Computed values

At the SevenNet-l3i5 (machine-learned potential) level, Cu2 La1 O4 Y1 (P-3m1) shows a minimum optical phonon frequency ω_min at the Γ point (imaginary modes negative) of 34.86 cm⁻¹.